Simulation summary

* C$_8$H$_{16}$Au$_2$N$_8$Zn (C2/m): r2SCAN+rVV10 number of electrons in occupied 2p states per N atom 3.9, centroid of the occupied N 2p PDOS (E$_{VBM}$ = 0) -4.59 eV, number of electrons in occupied 1s states per H atom 0.6, centroid of the occupied H 1s PDOS (E$_{VBM}$ = 0) -6.11 eV
* Zr2Te2Se (P-3m1): r2SCAN+rVV10 average interband ε₂ between 800 and 2500 nm 9.5